{"compound": "rock-salt MgO", "system": "phosphorus on the oxygen site (PO), charge +2, spin 1/2, about C2 symmetry, nucleus: Mg with 5 O at 1.93 to 2.18 Å and 1 P at 2.41 Å, 2.41 Å from the atom with the most spin, mean of 2 alike", "method": "HSE", "remark": "this charge is never the stable one", "quadrupole coupling eQVzz/h of ²⁵Mg [MHz]": -4.02, "field-gradient asymmetry η": 0.39, "net spin on the atom (in its Voronoi cell) [electrons]": 0.069, "net s spin on the atom (in its PAW sphere) [electrons]": 0.004, "net p spin on the atom (in its PAW sphere) [electrons]": 0.009, "net d spin on the atom (in its PAW sphere) [electrons]": 0.006}